ThAg2As2 (P-3m1) by r2SCAN → D_calc 8.69 g/cm^3, energy of cohesion 4.20 eV atom⁻¹
V4O5 (I4/m) by HSE06 → net magnetization 0.0 μB per atom